First-principles data

m-HfO2, substitutional technetium on the hafnium site, charge +2, spin 1/2, about C1 symmetry, nucleus: O with 1 Tc at 2.00 Å and 3 Hf at 2.22 to 2.38 Å, 2.0 Å from the atom with the most spin
functional: HSE06
principal ¹⁷O hyperfine value (smallest in size): 4.81 MHz
principal ¹⁷O hyperfine value (middle in size): 10.2 MHz
principal ¹⁷O hyperfine value (largest in size): -21.3 MHz
core-polarization part of the isotropic ¹⁷O hyperfine coupling: 4.26 MHz

Si(100)-(2×1) bearing one H and one OH per dimer, with the OH groups lined up along one side of the row, etch step (*Si)2(*SiH)Si(OH) + HF(g) + HF(g) → (*Si)2SiF(OH) + *SiH2 + HF(g) (HF breaking the Si-Si dimer bond, with a second HF as the proton's relay), 1.18 nm^2 surface supercell
functional: RPBE//r2SCAN+rVV10
remark: r2SCAN+rVV10 missed its lab check on barriers; a higher saddle may lie on the way; the surface is metastable, as it has a lower form
activation barrier (from the adsorbed state): 1.82 eV
transition-state energy (relative to the separated reactants): 1.05 eV
reverse barrier (from the adsorbed products): 2.09 eV